According to HISS, Co3 Mo1 Si4 (#146) has an electronic density of states near the Fermi level (within about 0.2 eV) of 0.210 states/eV per atom.